Computed values

| Compound | Symmetry | System | Functional | Remark | Result |
|---|---|---|---|---|---|
| reaction step from WO$_2$Cl$_2$* and BH$_2$* to WO$_2$Cl* and BH$_2$Cl* on the W(110) facet | - | - | RPBE//rev-vdW-DF2 | this method puts whole depositions too far uphill; a pose with a barely broken bond is lower | reaction energy (each species adsorbed separately) -0.05 eV |
| otherwise H-covered Si(001)-2×1 with rebonded SB steps | - | reaction Ge2H6(g) → Ge2H5* + H* (dissociative adsorption) at two neighbouring rebonded atoms at a step's foot (bare Si and bare Si), 4.73 nm² cell | RPBE//r²SCAN+rVV10 | not checked against measurements | adsorption energy before reaction (negative if bound) 0.07 eV; reaction energy (from the separated reactants to the product) -2.07 eV |
| fcc Ir Σ3(112)[1$\bar{1}$0] symmetrical tilt grain boundary with Cl solute | - | most stable site, one solute atom per 0.72 nm² | r2SCAN | - | shortest Cl-Ir distance from the solute 2.32 Å; Bader charge of the Cl solute -0.31 e; Voronoi volume of the Cl solute 16.2 Å³ |
| the reaction Mo(N(CH3)2)2* + O* → Mo(CH3NCH2)(N(CH3)2)* + OH* on Mo(110) | - | - | RPBE//rev-vdW-DF2 | this method puts whole depositions too far uphill | reaction energy (each species adsorbed separately) 0.56 eV |
| interstitial hydrogen in low-density amorphous InGaZnO$_4$ (5.53 g/cm³) | - | - | HISS | a learned potential made the glass; not checked against measurements; some of its traps are shallow in r2SCAN, and may ionise in a larger cell | standard deviation over sites of the transition level (+1/-1) 0.20 eV; standard deviation over sites of the transition level (+1/-1, after any downhill hop at each charge) 0.21 eV |
| S/Ru(0001) with 7.9 S atoms nm⁻² adsorbed on the originally clean surface | - | 0.76 nm² cell | r²SCAN+rVV10 | from a provisional projection | mean S-Ru ICOHP (added S bonded to 3 Ru, in an hcp hollow) -3.28 eV; mean S-Ru bond order ICOBI (added S bonded to 3 Ru, in an hcp hollow) 0.55 |
| rutile SnO$_2$ | P4$_2$/mnm | Gd$_{\mathrm{Sn}}$ center | DD-RSH-CAM | a lower state may be missing; a further charge may be stable; this method missed its lab check | lowest stable charge -1 e |
| near-interface O vacancy in interface model 2 of SiO$_2$ on Si(001) | - | 1.4 Å into the Si from interface 1, total charge 0, reaction: Si-Si + H2 → Si-H + H-Si | HISS | one path at one site in one model; may include a change elsewhere in the stack; not checked against measurements | reverse barrier 2.16 eV |
| PH$_3$ on Si-terminated tetragonal MoSi$_2$(112) | - | - | rev-vdW-DF2 | - | shortest bond from adsorbate P to surface Si 2.36 Å; longest P-H bond length within the adsorbate 1.43 Å |
| α-cristobalite SiO2(101) with 4.9 single silanols per nm² | - | Hf atom (in C6H20Hf2N3O3; bonded to 2 O and 3 N) of the adsorbed product of the step Hf-O-H* + Hf(NMe2)4 → Hf-O-Hf(NMe2)3* + HNMe2 (earlier: HfCl4 binds at O-H and loses Cl as HCl, then H2O replaces the grafted group's Cl with OH, releasing HCl (three times)), coverage 0.61 per nm² | HSE06 ΔSCF on r²SCAN+rVV10 geometries | not checked against measurements; the product may have lower forms; less sure for a transition metal in a compound | core-level Hf 4f7/2 binding-energy shift (relative to Hf bonded to 4 N in gaseous Hf(NMe2)4) 0.53 eV |
| amorphous In-Ga-Zn oxide (In:Ga:Zn = 3:1:2) | - | O atom (bonded to 2 In and 2 Zn; 3.65 Å from the defect) at an O vacancy (charge +2; the missing O was bonded to 3 In and 1 Zn; nearest metals In at 2.4 Å, In at 2.5 Å, In at 2.6 Å, Zn at 2.8 Å and In at 3.5 Å) | HSE06 on r²SCAN geometries | such values missed their lab check; a learned potential made the glass | quadrupole coupling C_Q of ¹⁷O -2.41 MHz |
| amorphous mixed oxide of indium, gallium and zinc in the atomic proportions 2:3:1 | - | O atom (neighbours Ga at 1.85 Å (which has 4 O), In at 2.09 Å (5 O), In at 2.17 Å (5 O); 2.74 Å from the defect) at an O vacancy holding one H (charge -1; as H on metal; the missing O was bonded to 2 In, 1 Ga and 1 Zn; nearest metals In at 1.5 Å, In at 1.8 Å, In at 2.6 Å, In at 2.8 Å and Ga at 3.4 Å) | r2SCAN | not checked against measurements; a learned potential made the glass; metals trap two of the electrons, and in HSE06 such forms are almost never as stable as charge +1; without the cell's charged background, about 0.2 eV higher per unit of positive charge; with the core hole its sign may differ | initial-state O 1s binding-energy shift (relative to its element's mean in the defect-free film) 0.45 eV; initial-state O 1s binding-energy shift (relative to the same atom without the defect) 0.72 eV |
| slab model of the monoclinic HfO$_2$ (100) surface (P21/c, free-standing, 8 cation layers) | - | bare | one-shot HSE06 on r²SCAN+rVV10 orbitals and geometries | this method missed its lab check; the k-mesh can miss a band edge | ionisation energy (from the bulk band edge, mean of both faces) 8.67 eV |
| interstitial hydrogen in amorphous indium gallium zinc oxide (In:Ga:Zn = 1:2:1) | - | mean over 3 sites with 1 In + 1 Ga around the site | HSE06 | a learned potential made the glass; not checked against measurements; in r2SCAN it would probably ionise first at some sites; a larger cell would probably lower r2SCAN's barrier at some sites | lowest single-hop barrier (charge -1, from H on metal to a hydroxyl) 0.93 eV |
| H$_2$O on Si-terminated tetragonal WSi$_2$(112) | - | - | r²SCAN+rVV10//rev-vdW-DF2 | the same calculation in rev-vdW-DF2 missed its lab check | adsorption energy (negative if bound) -0.59 eV |
| WCl$_6$/NiAl(110), clean surface | - | coverage 1.08 per nm², intact | rev-vdW-DF2 | partly dissociated, with a bond stretched by over 18%; at best metastable, as a reacted form is lower in r2SCAN+rVV10 | shortest bond from adsorbate W to surface Ni 2.45 Å |